Calculated properties

| Crystal | Space group | Case | Method | Result |
|---|---|---|---|---|
| copper dialuminide (CuAl2) | No. 140 | free-standing (110) slab, 1.84 nm thick,, atomic layers: 17, termination: Al on both faces, as-cut spacing to next Al layer: 1.35 Å, adsorbate: ordered N on top face, coverage: 4.9 atoms/nm², temperature: 300 K, transport direction: [001], projection: atomic spheres | DFT (r2SCAN) | proportion of the total ballistic conductance G_bal in the nitrogen adlayer 3.8 %; proportion of the total ballistic conductance G_bal in atomic plane 1 from the top (a plane of aluminum) 4.6 %; proportion of the total ballistic conductance G_bal in atomic plane 2 from the top (a plane of aluminum) 1.4 %; proportion of the total ballistic conductance G_bal in atomic plane 3 from the top (a plane of copper) 11.8 %; proportion of the total ballistic conductance G_bal in atomic plane 4 from the top (a plane of aluminum) 2.8 %; proportion of the total ballistic conductance G_bal in atomic plane 5 from the top (a plane of aluminum) 5.3 % |
| tungsten (W) | No. 229 | free-standing [100] NW (diameter 1.01 nm), 16 atoms/cell, 300 K, I ∥ wire axis, site-projected within atomic spheres | DFT (r2SCAN) | fraction of the ballistic conductance carried by undercoordinated atoms 86.0 % |
| Mo | Im-3m | free-standing 0.67 nm thick (110) film, 3 atomic layers, with 7.1 N atoms/nm² adsorbed in an ordered layer on the top face, 300 K, current along [1-1-1], by projection on atomic spheres | DFT (r2SCAN) | proportion of the total ballistic conductance G_bal in the nitrogen adlayer 2.1 %; ballistic conductance projected onto layer 1 from the top, normalized to the total 31.8 %; ballistic conductance projected onto layer 2 from the top, normalized to the total 22.8 %; ballistic conductance projected onto layer 3 from the top, normalized to the total 43.3 % |
| Ir | Fm-3m | free-standing 1.35 nm thick (100) film, 7 atomic layers, 300 K, current along [011], by projection on atomic spheres | DFT (r2SCAN) | ballistic conductance projected onto layer 1 from the top, normalized to the total 17.3 %; ballistic conductance projected onto layer 2 from the top, normalized to the total 13.2 %; ballistic conductance projected onto layer 3 from the top, normalized to the total 12.2 %; ballistic conductance projected onto layer 4 from the top, normalized to the total 14.5 % |
| nickel monoaluminide (NiAl) | No. 221 | free-standing (111) slab, 1.07 nm thick,, 13-atomic-layer slab, Al termination on both surfaces, ordered O overlayer adsorbed on the upper one at a coverage of 7.1 atoms/nm², 300 K, current ∥ [10-1], atomic-sphere projection | DFT (r2SCAN) | proportion of the total ballistic conductance G_bal in atomic plane 6 from the top (a plane of nickel) 17.0 %; proportion of the total ballistic conductance G_bal in atomic plane 7 from the top (a plane of aluminum) 1.4 %; proportion of the total ballistic conductance G_bal in atomic plane 8 from the top (a plane of nickel) 17.6 %; proportion of the total ballistic conductance G_bal in atomic plane 9 from the top (a plane of aluminum) 1.3 %; proportion of the total ballistic conductance G_bal in atomic plane 10 from the top (a plane of nickel) 16.5 %; proportion of the total ballistic conductance G_bal in atomic plane 11 from the top (a plane of aluminum) 1.7 % |
| platinum (Pt) | No. 225 | free-standing (100) slab, 2.94 nm thick,, 15 monolayers, 300 K, transport along [011], projected onto atomic spheres | DFT-PBEsol | ballistic conductance projected onto layer 1 from the top, normalized to the total 6.3 %; ballistic conductance projected onto layer 2 from the top, normalized to the total 6.8 %; ballistic conductance projected onto layer 3 from the top, normalized to the total 7.0 %; ballistic conductance projected onto layer 4 from the top, normalized to the total 6.5 %; ballistic conductance projected onto layer 5 from the top, normalized to the total 6.6 %; ballistic conductance projected onto layer 6 from the top, normalized to the total 6.7 % |
| TiN | Fm-3m | free-standing 0.83 nm diameter [100] nanowire, 24 atoms per repeat, as Ti12N12, 300 K, current along the wire, by projection on atomic spheres | DFT (r2SCAN) | fraction of the ballistic conductance carried by undercoordinated atoms 82.0 % |
| copper (Cu) | No. 225 | free-standing [100] NW (diameter 0.92 nm), 21 atoms/cell, 300 K, I ∥ wire axis, site-projected within atomic spheres | DFT (r2SCAN) | fraction of the ballistic conductance carried by undercoordinated atoms 76.0 % |
| AlPt | No. 198 | free-standing (100) slab, 1.22 nm thick,, 10 atomic layers, both surfaces Al/Pt-terminated and cut 0.92 Å above the next Al/Pt plane, T = 300 K, transport along the higher-conductivity in-plane <100> direction, projected onto atomic spheres | DFT (r2SCAN) | G_layer/G_total (ballistic, layer 1 from the top, Al/Pt) 12.0 %; G_layer/G_total (ballistic, layer 2 from the top, Al/Pt) 11.9 %; G_layer/G_total (ballistic, layer 3 from the top, Al/Pt) 7.3 %; G_layer/G_total (ballistic, layer 4 from the top, Al/Pt) 8.6 %; G_layer/G_total (ballistic, layer 5 from the top, Al/Pt) 7.2 %; G_layer/G_total (ballistic, layer 6 from the top, Al/Pt) 8.3 % |
| MoP | P-6m2 | free-standing 0.84 nm thick (10-10) film, 6 atomic layers, unlike faces with the top one P-terminated, with 9.7 H atoms/nm² adsorbed in an ordered layer on the top face, 300 K, current along [0001], by projection on atomic spheres | DFT (r2SCAN) | proportion of the total ballistic conductance G_bal in the hydrogen adlayer 0.2 %; proportion of the total ballistic conductance G_bal in atomic plane 1 from the top (a plane of phosphorus) 1.1 %; proportion of the total ballistic conductance G_bal in atomic plane 2 from the top (a plane of molybdenum) 39.5 %; proportion of the total ballistic conductance G_bal in atomic plane 3 from the top (a plane of phosphorus) 2.1 %; proportion of the total ballistic conductance G_bal in atomic plane 4 from the top (a plane of molybdenum) 15.7 %; proportion of the total ballistic conductance G_bal in atomic plane 5 from the top (a plane of phosphorus) 2.2 % |
| cobalt aluminide (CoAl) | No. 221 | free-standing (100) slab, 1.27 nm thick,, 9-atomic-layer slab, Al termination on both surfaces, 300 K, current ∥ [010], atomic-sphere projection | DFT-PBEsol | proportion of the total ballistic conductance G_bal in atomic plane 1 from the top (a plane of aluminum) 3.0 %; proportion of the total ballistic conductance G_bal in atomic plane 2 from the top (a plane of cobalt) 27.0 %; proportion of the total ballistic conductance G_bal in atomic plane 3 from the top (a plane of aluminum) 1.1 %; proportion of the total ballistic conductance G_bal in atomic plane 4 from the top (a plane of cobalt) 18.5 %; proportion of the total ballistic conductance G_bal in atomic plane 5 from the top (a plane of aluminum) 0.8 % |
| Al | Fm-3m | free-standing 0.92 nm thick (111) film, 4 atomic layers, 300 K, current along [10-1], by projection on atomic spheres | DFT (r2SCAN) | ballistic conductance projected onto layer 1 from the top, normalized to the total 26.6 %; ballistic conductance projected onto layer 2 from the top, normalized to the total 23.4 % |